crystal, symmetry, system, method, calculated largest energy gap near the Fermi level [eV], calculated HOMO-LUMO gap [eV]
Li2TlBiCl6, R-3, "neutral missing chlorine atom, 30-atom cell", AM05, 1.906, 0.684